DFT results

Task: estimate the RPBE//rev-vdW-DF2 result for the reaction of adsorbed cyclo[C(CHC)CH(O)CHCHCHCH] with adsorbed O to adsorbed cyclo[C(CHC)CH(O)CHCCHCH] and OH on Ru(101̄1) (remark: not checked against measurements).
Answer: reaction energy for separately adsorbed reactants and products 0.53 eV

Q: What does optB88-vdW//rev-vdW-DF2 give for the elementary step *AlBr + *H → *Al + *HBr over Mo(321) (remark: this method puts whole depositions too far uphill)?
A: The reaction energy for separately adsorbed reactants and products is 2.32 eV.